DFT results

Crystal  Space group  Case  Method  Energy to form one oxygen vacancy in the most reducing (O-poor) limit, with the Fermi level at the centre of the band gap [eV]
Ba2HfTiO6  Fm-3m  O vacancy  the study of a defect (r2SCAN, against HSE06's band edges)  -1.89
Li2ScO2F  P-3m1, No. 164  O vacancy (V_{O})  the study of a defect (r2SCAN, against HSE06's band edges)  -0.80